An ordered monolayer of the thiol C11H22S (R-SH → RS* + ½ H2, R = undec-10-enyl) on clean TiN(100) surface was studied in BEEF-vdW on rev-vdW-DF2 geometries (remark: not checked against measurements; a small difference, which magnifies errors), where its ΔE_rxn per additional molecule for a coverage change from 3.20 to 3.74 nm⁻² (exothermic if negative) equals 0.4 eV and its ΔE_rxn per additional molecule for a coverage change from 3.74 to 4.48 nm⁻² (exothermic if negative) equals -3.0 eV.

Within rev-vdW-DF2, an ordered monolayer of the thiol C11H22S (R-SH → RS* + H*, R = undec-10-enyl, H* on a surface anion) on unmodified HfO2(001) in the monoclinic phase (remark: not checked against measurements; the surface may rebuild to a lower form; a small difference, which magnifies errors; at one density or more, includes a rearrangement of the surface) is found to have a ΔE_rxn per additional molecule for a coverage change from 2.53 to 3.79 nm⁻² (exothermic if negative) of -2.3 eV.

Within BEEF-vdW on rev-vdW-DF2 geometries, an ordered monolayer of the thiol C4H10S (R-SH → RS* + H*, R = butyl, H* on a surface anion) on adsorbate-free rutile-type GeO2(110) (remark: not checked against measurements; sensitive to the slab's thickness; a small difference, which magnifies errors) is found to have a ΔE_rxn per additional molecule for a coverage change from 2.80 to 3.74 nm⁻² (exothermic if negative) of 0.1 eV.

Within BEEF-vdW on rev-vdW-DF2 geometries, an ordered monolayer of the thiol C10H5F17S (R-SH → RS* + H*, R = 1H,1H,2H,2H-perfluorodecyl, H* on a surface anion) on clean AlN(10-10) surface (remark: not checked against measurements; a small difference, which magnifies errors; at one density or more, a packing with broken molecules is lower, so the layer may not last) is found to have a ΔE_rxn per additional molecule for a coverage change from 2.16 to 2.59 nm⁻² (exothermic if negative) of -3.5 eV and a ΔE_rxn per additional molecule for a coverage change from 2.59 to 3.24 nm⁻² (exothermic if negative) of -4.9 eV.

Within optB88-vdW on rev-vdW-DF2 geometries, an ordered monolayer of the phosphonic acid C12H11O3P (R-PO(OH)2 → RPO3H* + ½ H2, R = biphenyl-4-yl) on clean Pt(111) (remark: not checked against measurements; a small difference, which magnifies errors) is found to have a ΔE_rxn per additional molecule for a coverage change from 3.75 to 4.28 nm⁻² (exothermic if negative) of -1.8 eV.

Within optB88-vdW on rev-vdW-DF2 geometries, an ordered monolayer of the phosphonic acid C18H39O3P (R-PO(OH)2 → RPO3* + H2, R = octadecyl) on clean Ni(111) (remark: not checked against measurements; a small difference, which magnifies errors) is found to have a ΔE_rxn per additional molecule for a coverage change from 3.21 to 3.85 nm⁻² (exothermic if negative) of -0.7 eV and a ΔE_rxn per additional molecule for a coverage change from 3.85 to 4.81 nm⁻² (exothermic if negative) of -4.4 eV.

Within r2SCAN+rVV10 on rev-vdW-DF2 geometries, an ordered monolayer of the thiol C7H8S (R-SH → RS* + ½ H2, R = benzyl) on clean Ta(110) (remark: not checked against measurements; a small difference, which magnifies errors; at one density or more, a packing with broken molecules is lower, so the layer may not last; at one density or more, a ring has leant over, and binds through its carbons) is found to have a ΔE_rxn per additional molecule for a coverage change from 3.72 to 4.35 nm⁻² (exothermic if negative) of -0.2 eV.

Within BEEF-vdW on rev-vdW-DF2 geometries, an ordered monolayer of the sulfonic acid C18H38O3S (R-SO3H → RSO3* + H*, R = octadecyl, H* on a surface anion) on bare GaN(10-10) (remark: not checked against measurements; a small difference, which magnifies errors) is found to have a ΔE_rxn per additional molecule for a coverage change from 2.43 to 3.04 nm⁻² (exothermic if negative) of -5.4 eV and a ΔE_rxn per additional molecule for a coverage change from 3.04 to 4.06 nm⁻² (exothermic if negative) of -2.5 eV.